compound	case	theory	remark	result
a Ga dangling bond (backed by three As) near the interface of HfO2 on GaAs(110)	1.0 Å into the GaAs from interface 2, the lower (110) face of GaAs against HfO2, total charge 0, reaction: Ga• + H2 → Ga-H + H	RPBE + transition-state theory with a kT/h prefactor	one path at one site in one model; the released atom ends up bonded, not free; not checked against measurements	log10 of the zero-point-corrected forward rate per second (at 125 °C) 7.9; log10 of the zero-point-corrected forward rate per second (at 400 °C) 10.2; log10 of the zero-point-corrected reverse rate per second (at 125 °C) 10.8; log10 of the zero-point-corrected reverse rate per second (at 400 °C) 11.9
baddeleyite-type hafnium(IV) oxide	P incorporated on the Hf sublattice, charge +1, C1 symmetry, local vibrational mode: the 4th highest of 4, mainly a stretch of O-P	r2SCAN	may lie within the host's longitudinal optical band	share of the mode's kinetic energy (on an O 1.59 Å from the defect's P) 0.58; share of the mode's kinetic energy (on the defect's P) 0.25; share of the mode's kinetic energy (on an O 1.53 Å from the defect's P) 0.07
amorphous Ga-Zn-O with Ga:Zn = 1:1	O atom (neighbours Ga at 1.86 Å (which has 4 O), Ga at 1.94 Å (3 O), Zn at 1.94 Å (4 O); 3.08 Å from the defect) at an O vacancy (charge 0; the missing O was bonded to 1 Ga and 2 Zn; nearest metals Ga at 1.4 Å, Zn at 1.6 Å, Zn at 2.2 Å, Ga at 3.1 Å and Ga at 3.5 Å)	LAK ΔSCF on r2SCAN geometries	not checked against measurements; a learned potential made the glass	core-level O 1s binding-energy shift (relative to its element's mean in the defect-free film) -0.07 eV
IrI₃ on the mixed aluminum/iridium-terminated IrAl (110) surface	-	detailed balance with unit sticking on r2SCAN+rVV10//rev-vdW-DF2	the same calculation in rev-vdW-DF2 missed its lab check on binding energies; some starts fell apart, so it may be short-lived	log10 of the desorption rate constant in s⁻¹ (200 °C) -47.5; log10 of the desorption rate constant in s⁻¹ (300 °C) -36.0; log10 of the desorption rate constant in s⁻¹ (400 °C) -27.9
non-crystalline Ga₂O₃	Ga atom (neighbours O at 1.86, 1.88, 1.91, 2.02 and 2.06 Å; nearest metal Ga at 2.90 Å; 4.49 Å from the defect) at an O vacancy holding one H (charge 0; as H on metal; the missing O was bonded to 3 Ga; nearest metals Ga at 1.4 Å, Ga at 1.8 Å, Ga at 2.6 Å, Ga at 3.4 Å and Ga at 3.5 Å)	LAK on r2SCAN geometries	a learned potential made the glass; this form is never the stable one in HSE06	net s spin on the atom (in its PAW sphere) 0.002 electrons; net p spin on the atom (in its PAW sphere) 0.003 electrons; net d spin on the atom (in its PAW sphere) 0.002 electrons
gas-phase reaction ScCl3(NH3) → ScCl3 + NH3	-	a collision-limit estimate on PBE0-D3(BJ)	not checked against measurements	log10 of an upper bound on the high-pressure rate constant in s⁻¹ (200 °C) 0.2; log10 of an upper bound on the high-pressure rate constant in s⁻¹ (300 °C) 3.1; log10 of an upper bound on the high-pressure rate constant in s⁻¹ (400 °C) 5.1
H/Ru(0001) (1 ML, fcc hollow)	surface Ru atom (bonded to 3 H and 9 Ru, and to N of the adsorbate; 0.1 Å above the adsorbate-free surface's top heavy atom) beside intact adsorbed 1,2,4-triazole, at a coverage of 0.99/nm²	PBEsol ΔSCF on r2SCAN+rVV10 geometries	its lab check passed, but had no case like this	core-level Ru 3d5/2 binding energy (from the Fermi level, calibrated to one measured line) 279.96 eV; core-level Ru 3d5/2 binding-energy shift (relative to the substrate's own line) -0.03 eV
C₂H₆ on the mixed aluminum/scandium-terminated Al₃Sc (111) surface	-	rev-vdW-DF2	-	longest C-H bond length within the adsorbate 1.11 Å; C-C bond length within the adsorbate 1.52 Å
CO(ads) on the mixed Mo–Si termination of tetragonal MoSi₂(110)	-	RPBE//rev-vdW-DF2	the same calculation in rev-vdW-DF2 missed its lab check on binding energies	harmonic free energy of adsorption at 10 Pa (200 °C) -0.48 eV; harmonic free energy of adsorption at 10 Pa (300 °C) -0.26 eV; harmonic free energy of adsorption at 10 Pa (400 °C) -0.03 eV
Fe adatom defect in free-standing monolayer WS₂ (2H phase)	-	dielectric-dependent range-separated hybrid r2SCAN	-	most stable charge with Fermi level in mid gap 1 e; highest stable charge 1 e; lowest stable charge 0.00 e
orthorhombic Pca2_1 Hf₀.₅Zr₀.₅O₂ with La and Y on 3.12% and 3.12% of the cation sites and compensating V_O on 1.56% of the O sites	zero stress, one Hf₁₅Zr₁₅LaYO₆₃ SQS supercell, coherent switching path through the t-phase	HSE06 on r2SCAN+rVV10 geometries	-	calculated band gap (at the transition state) 5.13 eV
gas-phase reaction SiBr3I → SiBr2I + Br	-	a collision-limit estimate on r2SCAN-D4//PBE0-D3(BJ) with Lindemann falloff	not checked against measurements	log10 of an upper bound on the rate constant in s⁻¹ (300 °C, in 100 Pa of N2) -15.1